## hexagonal zinc sulfide (P63/mmc, hexagonal)
DFT (LDA) results
computed lowest direct band-gap energy E_dir: 1.663 eV
experimental value: ZnS (cubic, F-43m): band gap = 3.8 eV (single crystal)

## rhombohedral Mg2GeHgO4 (R3m, rhombohedral)
DFT (LDA) results
remark: doubtful: it includes the strain energy of another functional's geometry
formation energy: -1.93 eV/atom

## orthorhombic lithium tellurate (Cmcm, orthorhombic)
r2SCAN+D3(BJ) results
remark: doubtful: it includes the strain energy of another functional's geometry
formation energy: -1.59 eV/atom

## cubic PbSrSn2O6 (Fm-3m, cubic)
DFT-PBE results
electron band mass: 0.20 m_e

## cubic Ge3Sn (Fm-3m, cubic)
PW91 results
cell volume per atom: 21.3 Å³ per atom

## trigonal VTaNbC3 (P-3m1, trigonal), ordering with P-3m1 symmetry, 33% of pairs unlike
PET-MAD-S 1.6 (machine-learned potential) results
formation energy: -0.66 eV/atom

## monoclinic Ce2Cl3Br3 (Pm, monoclinic)
PET-OMat-S (machine-learned potential) results
lowest ω_opt(Γ) (< 0 if imaginary): 65.59 cm^-1

## monoclinic Sc2InN3 (C2/m, monoclinic), ordering with C2/m symmetry, 50% of pairs unlike
DFT-PBE results
formation energy: -1.13 eV/atom

## orthorhombic manganese silicon nitride (Pna21, orthorhombic), +3.6% equibiaxial strain in (001), other strain components zero
DFT-PBEsol results
average nearest-neighbor distance: 1.856 Å
d_min(Mn–first shell): 2.109 Å
longest Mn–X distance (X = first-shell neighbor): 2.153 Å

## orthorhombic Sc3AlN4 (Cmmm, orthorhombic), uniaxial [001] strain of -1%
PW91 results
computed lowest direct band-gap energy E_dir: 0.230 eV

## D023 HfAl3 (I4/mmm), +3% biaxial strain in the (110) plane
TPSS results
computed energy gap: 0.00 eV
experimental value: unstrained HfAl3 (I4/mmm): band gap = 0 eV (metallic, no gap)

## rhombohedral InGaAl2P4 (R3m, rhombohedral), uniaxial [0001] strain of -1.5%
DFT (LDA) results
remark: doubtful
electron band mass: 0.16 m_e